formula & method & remark & distance to the nearest Ti atom (at its lowest site) [Å] & height above the clean surface's outermost atom (at its lowest site) [Å] & magnitude of its Hirshfeld spin moment (at its lowest site) [μB] \\
\hline
single adsorbed tantalum atom on (0001)-oriented titanium strained 3% in biaxial tension & PBEsol & functionals disagree on its spin & 2.36 & 1.66 & 0.22 \\